Computed values

At the ωB97M-V//ωB97X-D3(BJ) level, electron ionization of gaseous TaCl$_{4}$(OH) with neutral loss of TaCl$_{4}$ to leave OH⁺ and 2 free electrons (remark: not checked against measurements) shows a thermodynamic energy threshold E$_{thr}$ at 0 K of 17.26 eV. At the B2GP-PLYP-D3(BJ)//ωB97X-D3(BJ) level, the gas-phase dissociative ionization e⁻ + EtCHO → C2H5 + HCO⁺ + 2 e⁻ (parent molecule: propanal) (remark: this method's mean absolute error is over its lab check's limit) shows a thermodynamic energy threshold E$_{thr}$ at 0 K of 11.62 eV.